formula, space group, system, functional, remark, ⁹¹Zr quadrupole coupling constant CQ [MHz]
monoclinic ZrO2, P21/c, "nearest-neighbor Nb(Zr)–Sc(Zr) pair, charge -1, spin 1/2, about C1 symmetry, nucleus: Zr with 7 O at 2.04 to 2.29 Å, 3.41 Å from the atom with the most spin", r2SCAN on HSE06 geometries, not checked against measurements, -24.1